Task: estimate the r²SCAN+U+rVV10 result for CoSr2O3Cl (Cmme).
Answer: formation energy from the elements -2.43 eV/atom

Task: estimate the r²SCAN result for RhBa3Se5 (P4/mbm).
Answer: formation energy from the elements -1.61 eV/atom